Computed values

AlGeTe3, Bi_Ge center in a sheet, site fraction 1/4 by N12 → work function 4.91 eV
Fe5Pd7 (space group C2/m, monoclinic) by PBEsol → density of states within about 0.4 eV of the Fermi level 0.863 states/eV per atom, spin polarisation near the Fermi level -51.38 %, shear modulus (Hill average) 62.57 GPa, Young's modulus (Hill average) 169.5 GPa, largest spin moment on one atom 3.170 μB, Poisson's ratio (Hill average) 0.354
Ga2In2Se5Te (space group Cm, monoclinic) by r2SCAN+D3(BJ) → mean spacing of the layers 9.811 Å
KMnCl3 (space group I4/mcm), neutral K vacancy, 30-atom cell by PBEsol (remark: doubtful) → net spin moment of the cell 0.078 μB, largest spin moment on one atom 4.228 μB
Cu2S3Zr (space group C2/m, monoclinic), (001) slab, 12.8 Å thick film by r2SCAN+D3(BJ)-ATM → surface energy 0.60 J/m²
Pt2SSe2Te (space group Pm, monoclinic), P_Te center (site 2 of 2), site fraction 1/4 by r2SCAN+D3(BJ) → density of states within about 0.4 eV of the Fermi level 0.199 states/eV per atom
Sc2Te3 (space group P21/m, monoclinic), (010) slab, 4.1 Å thick film by HSE12s → calculated smallest direct gap 2.096 eV
AlIS (space group Pmn21, orthorhombic) by rVV10 → shear modulus (Hill average) 12.99 GPa, Young's modulus (Hill average) 32.30 GPa, Poisson's ratio (Hill average) 0.244
alpha-B2Mo by r2SCAN → density of states within about 0.2 eV of the Fermi level 0.478 states/eV per atom, mean Fermi velocity 6.657 10⁵ m/s
In4Ga3As7 (space group P1), neutral In vacancy (site 3 of 4), 28-atom cell, from the pure elements by r2SCAN+rVV10 (remark: doubtful: it includes the strain energy of another functional's geometry) → defect formation energy 3.70 eV
DyFe4Si2 (space group P42/mnm, tetragonal) by PBEsol → density of states within about 0.4 eV of the Fermi level 1.455 states/eV per atom, spin polarisation near the Fermi level -46.39 %, largest spin moment on one atom 4.770 μB
Sc8As3SeS4 (space group R-3m), I substituting for S (site 1 of 2), 1 in 8 by r2SCAN → lattice constant a 7.626 Å, lattice constant c 18.66 Å, mean distance from the doped site to its 6 nearest neighbours 2.922 Å, change in volume per atom 2.632 %